DFT results

We ran HSE06 ΔSCF on r2SCAN+rVV10 geometries on a surface Zn atom (bonded to 2 F and O, and to Cl of the adsorbate; 1.2 Å below the adsorbate-free surface's top heavy atom) beside reacted ZrCl4 (split into Cl3F2Zr (with F2 from the slab, on O and Zn) and Cl (on Zn)) on fluorinated wurtzite ZnO(10-10) with 11.9 F per nm² (areal coverage of 0.75 per square nanometer) (remark: its lab check passed, but had no case like this; the surface is metastable, as it has a lower form; other products may be lower) and found that its zinc 2p3/2 core-electron binding energy shift (ΔCEBE) from the same level in the substrate is 0.80 eV.